Q: What does r2SCAN+rVV10 give for a cluster of 6 Nb atoms on a WSe2 monolayer (lowest flat-lying form)?
A: The shortest Nb-Nb bond length in the cluster is 2.19 Å, the closest contact with a surface Se atom is 2.66 Å, the Bader charge transfer from the cluster to the support (positive when the cluster loses electrons) is 1.29 e, the Hirshfeld net spin population N↑ − N↓ of the cluster is 0.1 μ_B and the adhesion energy relative to the free cluster frozen in its supported geometry (positive = bound) is 4.26 eV.

Q: What does PBEsol ΔSCF on r2SCAN+rVV10 geometries give for an Al atom (bonded to C, and to O of the surface) of intact adsorbed AlMe on (101) face of alpha-cristobalite SiO2 carrying 4.9 hydroxyls per square nanometre as single silanols (coverage 0.61 per nm²) (remark: its lab check passed, but had no case like this; its calibration, in a metal, may not carry over)?
A: The Al 2p3/2 core-level binding energy (CLBE, from the surface's pre-adsorption vacuum level, aligned to one measured peak) is 78.62 eV.

Q: What does HISS give for V_O–H complex near the a-SiO2/a-InGaZnO4 interface, model 2 (5.7 Å into the amorphous SiO2 from interface 1) (remark: one site in one model; one charge is only metastable; the same calculation in HSE06 missed its lab check)?
A: The ε(+1/0) − E_VBM, a-InGaZnO4 is 3.75 eV.

Task: estimate the PBEsol ΔSCF on r2SCAN+rVV10 geometries result for a Hf atom (bonded to 4 N, and to Mo of the surface) of intact adsorbed Hf(NMe2)4 on adsorbate-free Mo (110) facet (coverage 0.89 per nm²) (remark: not checked against measurements; less sure for a transition metal in a compound).
Answer: core-level Hf 4f7/2 binding-energy shift (relative to Hf bonded to 4 N in gaseous Hf(NMe2)4, after adding the adsorbate-free surface's work function) -0.28 eV

Task: estimate the r²SCAN result for H_i in silicon-I (in the lowest form on its migration path) (remark: this method missed its lab check).
Answer: lowest diagonal component of the elastic dipole tensor in its principal axes, for charge state +1 and a Fermi level at the valence band edge (positive if it swells the crystal) 4.1 eV, intermediate principal double-force moment of the defect (elastic dipole, positive = expansive), charge +1, Fermi level at the top of the valence band 4.1 eV and P1 in the +1 charge state for EF = Ev (elastic dipole principal values ordered P1 ≥ P2 ≥ P3, positive for dilatation of the crystal) 8.6 eV

Q: What does PBE0-D3(BJ) give for the gas-phase reaction SiH2Br2 + NH3 → SiHBr2(NH2) + H2?
A: The imaginary frequency of the transition state (absolute value) is 1490 cm⁻¹, the r‡(N···H), breaking is 1.255 Å, the r‡(Si···H), breaking is 1.774 Å, the forming H-H bond length in the transition state is 1.093 Å and the d(Si-N) of the forming bond in the transition state is 1.837 Å.

Q: What does r2SCAN+rVV10 give for V_S in free-standing monolayer GaS (remark: such values missed their lab check)?
A: The (0/-) acceptor level above the valence band is 2.29 eV, the (0/-) acceptor level below the conduction band is 0.52 eV, the ε(0/-1) vs. vacuum is -4.21 eV, the (-/2-) double acceptor level above the valence band is 3.10 eV, the (-/2-) double acceptor level below the conduction band is -0.30 eV and the ε(-1/-2) vs. vacuum is -3.39 eV.

Task: estimate the transition-state theory on r2SCAN+rVV10 result for one adsorbed Ir atom at a B-type step (triangular microfacet) of Ir(111) with an alternating Ir–Si step edge (remark: this method missed its lab check on barriers; the adatom is metastable, as it's lower once it enters or rearranges the surface; the program warned about an electronic state; the added element's arrangement is assumed; the prefactor is assumed, and may be tenfold off).
Answer: rate constant k(25 °C) per path for descent of the step by the exchange mechanism 3.9e+06 s⁻¹, rate constant k(100 °C) per path for descent of the step by the exchange mechanism 5.9e+07 s⁻¹, rate constant k(250 °C) per path for descent of the step by the exchange mechanism 1.3e+09 s⁻¹ and rate constant k(400 °C) per path for descent of the step by the exchange mechanism 7.2e+09 s⁻¹

Q: What does r2SCAN+rVV10 give for a single W adatom on monolayer h-BN (remark: this method missed its lab check on barriers; the search for paths was incomplete)?
A: The hopping barrier along the easiest diffusion direction is 0.015 eV.

Q: What does HSE give for an O vacancy in a stack of amorphous HfO2 between W(110) electrodes with 6.2 more O per nm² (4.0 Å from the electrode's outer plane at interface 1, in the amorphous HfO2, at a site bonded to 4 Hf, 8.8×10¹³ per cm²) (remark: one site in one model; only metastable here; includes a wider rearrangement of the stack; not checked against measurements)?
A: The E_f(EF,electrode) relative to molecular O2 is 6.21 eV, the gettering energy of this site's O into interior interstitial sites of the electrode (negative = favorable) is 6.79 eV and the ΔE for O transfer from this site to the nearest interface (negative = exothermic) is 2.47 eV.

Task: estimate the LDA + Kubo-Greenwood on PBEsol geometries result for a random distribution of interstitial nitrogen in cubic scandium trialuminide (Pm-3m) (5.8 per 100 lattice sites, atoms at rest, averaged over directions) (remark: not checked against measurements).
Answer: residual (zero-temperature) resistivity 73.5 μΩ·cm and residual resistivity per unit defect concentration 13 μΩ cm per % of sites

Task: estimate the PBEsol on HSE06 geometries result for Sb_N in wurtzite gallium nitride (charge +2, spin 1, about C1 symmetry, nucleus: Ga with 3 N at 1.91 Å and 1 Sb at 2.55 Å, 2.55 Å from the atom with the most spin) (remark: the ground state is unsure; the isotropic part lacks core polarization).
Answer: gallium-69 contact hyperfine constant -42.9 MHz and b(⁶⁹Ga) (axial hf term, A∥ = a + 2b) 11.9 MHz

Task: estimate the r²SCAN result for defect complex of Sn_Ga and F near the interface of amorphous Al2O3 on amorphous InGaZnO4 (2.5 Å into the amorphous InGaZnO4 from interface 1) (remark: one site in one model; includes a wider rearrangement of the stack; not checked against measurements).
Answer: reaction energy of passivation with F2 as the atomic reservoir, EF at midgap of amorphous InGaZnO4 (negative if exothermic) -2.49 eV and passivation reaction energy with HF as source and 1/2 H2 as by-product, EF at mid-gap of amorphous InGaZnO4 (negative if exothermic) 0.32 eV

Q: What does PBEsol + Landauer transport give for Al substituting for Mo at the (112)[1-10] symmetric tilt grain boundary in C11b MoSi2 (2.44 solute atoms per nm²) (remark: the same calculation in r2SCAN missed its lab check on pure metals' clean boundaries; may not be converged; sensitive to the cell, as the crystal has few channels)?
A: The change in specific resistance relative to the clean grain boundary is 2.6 fΩ m², the specific resistance is 16.3 fΩ m², the mean electron reflectance is 70.2 % and the Landauer conductance per unit area is 0.04305 ×10¹⁵ S/m².

Task: estimate the RPBE on rescaled r2SCAN geometries result for an unsupported 1.1-nm-thick nanosheet with (111) faces, made of cubic rhodium (Fm-3m) (5 atomic layers, with 8 O atoms/nm² adsorbed in an ordered layer on the top face) (remark: functionals differ widely on its moments).
Answer: largest local magnetic moment on any atom 0.00 μ_B

Task: estimate the rev-vdW-DF2 result for the surface reaction Si3H8* + Cl* → SiH3SiH2SiH2* + HCl* on the Si-terminated (111) surface of C54 TiSi2.
Answer: d(Si–H) at the transition state for the bond being cleaved 1.84 Å, H–Cl distance in the transition state, forming bond 1.58 Å, ν_imag of the transition state (magnitude, slab frozen) 790 cm⁻¹, net atomic Bader charges summed over the adsorbate in the transition state -0.60 e and zero-point energy correction to the forward activation energy -0.07 eV